DFT results

| compound | functional | remark | result |
|---|---|---|---|
| dissociation of adsorbed cyclo[C(CH₂CH₃)(SiI₃)CHCHCHCH] into adsorbed EtCp and SiI₃ on the Si-terminated (111) surface of NiSi₂ | harmonic transition-state theory on optB88-vdW//rev-vdW-DF2 | the same calculation in rev-vdW-DF2 missed its lab check on barriers | log10 of the forward rate coefficient in s⁻¹ at 200 °C 5.9; log10 of the forward rate coefficient in s⁻¹ at 300 °C 7.3; log10 of the forward rate coefficient in s⁻¹ at 400 °C 8.3; log10 of the reverse rate constant in s⁻¹ at 300 °C, per site at unit coverages -4.8; log10 of the reactive uptake coefficient per gas-surface collision at T = 300 °C -2.2 |
| breakdown of Ir(C₂H₄)₂ already adsorbed on iridium (111) into Ir(C₂H₄)* and C₂H₄* | harmonic transition-state theory on RPBE//rev-vdW-DF2 | - | log10 of the forward rate coefficient in s⁻¹ at 200 °C 9.4; log10 of the forward rate coefficient in s⁻¹ at 300 °C 9.9; log10 of the forward rate coefficient in s⁻¹ at 400 °C 10.2; log10 of the reverse rate constant in s⁻¹ at 300 °C, per site at unit coverages 7.2 |